First-principles data

Compound, System, Method, Remark, Result
adsorbed SiBr4 on a bare α-Al2O3 (0001) surface, "molecular adsorbate, areal density 0.73 nm⁻²", ωB97M-V//r²SCAN+rVV10, "not checked against measurements; at best metastable, as a reacted form is lower in r2SCAN+rVV10", "E_slab+ads − E_slab − E_ads,free -0.86 eV"
"TiN(111) with a full layer of O in place of the next N layer, with adsorbed Cl2", "molecular adsorbate, areal density 1.08 nm⁻²", r²SCAN+rVV10, "not checked against measurements; an idealized termination; at best metastable, as a reacted form is lower in r2SCAN+rVV10", "E_slab+ads − E_slab − E_ads,free -0.25 eV"
H2S adsorbed on Cl-terminated Ge(100)-(2×1) with one Cl per dimer atom, "molecular adsorbate, areal density 0.78 nm⁻²", ωB97M-V//r²SCAN+rVV10, not checked against measurements, "E_slab+ads − E_slab − E_ads,free -0.17 eV"
"Sn(NMe2)4 adsorbed on Si0.5Ge0.5(100)-(2×1), with one H on each dimer atom", "molecular adsorbate, areal density 0.82 nm⁻²", r²SCAN+rVV10, "not checked against measurements; one random arrangement of the alloy; at best metastable, as a reacted form is lower in r2SCAN+rVV10", "E_slab+ads − E_slab − E_ads,free -0.68 eV"
Mo(111) with adsorbed MoOF, -, rev-vdW-DF2, this method missed its lab check, "chemisorption or physisorption energy (negative if bound) -6.59 eV; formation energy (reference phases: Mo(s), HF(g), H2O(g), H2(g)) -3.05 eV"
BH3 on F-precovered Ru(0001) (11.8 F/nm²), periodic surface cell of 1.02 square nanometres, optB88-vdW//rev-vdW-DF2, the same calculation in rev-vdW-DF2 missed its lab check on clean surfaces, chemisorption or physisorption energy (negative if bound) -1.15 eV; change in adsorption energy relative to the clean surface (positive = weaker binding) 1.61 eV
atomic iodine adsorbed on the silicon-terminated (111) surface of C54-phase TiSi2 precovered with 8.8 silicon atoms per square nanometer, periodic surface cell of 1.36 square nanometres, r²SCAN+rVV10//rev-vdW-DF2, the same calculation in rev-vdW-DF2 missed its lab check on clean surfaces, chemisorption or physisorption energy (negative if bound) -2.30 eV; change in adsorption energy relative to the clean surface (positive = weaker binding) 0.15 eV
NH3 adsorbed on freestanding graphene, "molecular adsorbate, areal density 0.77 nm⁻²", rev-vdW-DF2//r²SCAN+rVV10, -, "E_slab+ads − E_slab − E_ads,free -0.13 eV"
bare m-HfO2(-111) with adsorbed MoO2Cl2, "molecular adsorbate, areal density 0.76 nm⁻²", r²SCAN+rVV10, not checked against measurements, "E_slab+ads − E_slab − E_ads,free -3.07 eV"
"adsorbed BI3 on alpha-cristobalite SiO2(101), 4.9 single SiOH/nm²", "molecular adsorbate, areal density 0.61 nm⁻²", HSE06-D3//r²SCAN+rVV10, the same calculation in r2SCAN+rVV10 missed its lab check, "E_slab+ads − E_slab − E_ads,free -1.22 eV"
SiMe4 adsorbed on bare RuAl(110), "molecular adsorbate, areal density 1.00 nm⁻²", vdW-DF2, the same calculation in r2SCAN+rVV10 missed its lab check, "E_slab+ads − E_slab − E_ads,free -0.44 eV"
BF3 adsorbed on a free monolayer of MoS2, "coverage 0.72 per nm², intact", RPBE-D3//r²SCAN+rVV10, not checked against measurements, "E_slab+ads − E_slab − E_ads,free -0.19 eV"